DFT results

Rh6 cluster on freestanding monolayer MoS2 with one in 16 top S atoms missing, minimum-energy configuration found, non-reacted with the surface by rev-vdW-DF2 (remark: the same calculation in r2SCAN+rVV10 missed its lab check; rests on an intact structure that is metastable against reacting with the surface; the program warned about an electronic state) => E/atom above the bulk metal 1.65 eV, binding energy per atom relative to free atoms (positive = bound) 4.46 eV
Rh 2-mer on Si(111) with a complete CH3 termination of one CH3 on every top Si atom, minimum-energy configuration found, non-reacted with the surface by r2SCAN+rVV10 (remark: this method missed its lab check; may include a change of the surface itself; rests on an intact structure that is metastable against reacting with the surface) => E/atom above the bulk metal 3.61 eV, binding energy per atom relative to free atoms (positive = bound) 2.17 eV
5-atom Ir cluster on TiN(111), with a full layer of O in the places of the next N, and H on one O in three, minimum-energy configuration found, non-reacted with the surface by PBEsol (remark: the same calculation in r2SCAN+rVV10 missed its lab check; a larger cell may hold a lower, longer shape; rests on an intact structure that is metastable against reacting with the surface; an idealized termination) => E/atom above the bulk metal 3.35 eV, binding energy per atom relative to free atoms (positive = bound) 5.03 eV, energy to split into supported clusters of 3 and 2 atoms 4.78 eV
a 3-atom Rh cluster on β-Si3N4(10-10) with 4.5 NH2 and 4.5 NH per nm², lowest form found, unreacted with the surface by r2SCAN+rVV10 (remark: this method missed its lab check; may include a change of the surface itself; the flat form isn't level) => E/atom above the bulk metal 2.85 eV, binding energy per atom relative to free atoms (positive = bound) 2.94 eV
a 3-atom Ir cluster on α-cristobalite SiO2(101) with 4.9 Si-H per nm², lowest form found, including any reaction with the surface by PBEsol (remark: the same calculation in r2SCAN+rVV10 missed its lab check; it reacts with the surface, and a lower structure may well be missing) => E/atom above the bulk metal 2.48 eV, binding energy per atom relative to free atoms (positive = bound) 5.89 eV
3-atom palladium nucleus on clean WC(0001) (W-terminated), minimum-energy configuration found, non-reacted with the surface by RPBE (remark: the same calculation in r2SCAN+rVV10 missed its lab check; this method wrongly makes the bulk metal magnetic) => E/atom above the bulk metal -0.71 eV
supported Pt_4 cluster on bare m-HfO2(-111), minimum-energy configuration found, non-reacted with the surface by rev-vdW-DF2 (remark: the same calculation in r2SCAN+rVV10 missed its lab check) => E/atom above the bulk metal 1.62 eV, energy to split into supported clusters of 2 and 2 atoms 2.70 eV